Simulation summary

- tetragonal Fe2AgGa3 (space group P4/mmm), non-spin-polarized: LDA density of states within about 0.4 eV of the Fermi level 0.951 states/eV per atom